First-principles data

Si(100)-p(2×2) (bare surface, buckled dimers), reaction PH3 → PH2* + H*, 1.18 nm² supercell; rev-vdW-DF2//r2SCAN+rVV10 (remark: r2SCAN+rVV10 missed its lab check on barriers; a lower path may exist); activation energy from the adsorbed state: 0.41 eV; apparent activation energy relative to the separated reactants: -0.72 eV
4H polytype of SiC (P6₃mc) with antimony substituted for 2.08% of its silicon atoms (1.0×10²¹ dopants per cm³), neutral dopant in a periodic supercell, hexagonal site with 4 C neighbors, undoped r2SCAN lattice parameters, 3m site symmetry, without SOC; TASK on r2SCAN geometries (remark: the same calculation in HSE06 missed its lab check; another form is close in energy, and other methods may prefer it); calculated bandgap shift upon doping, measured between the host-like band edges: -0.044 eV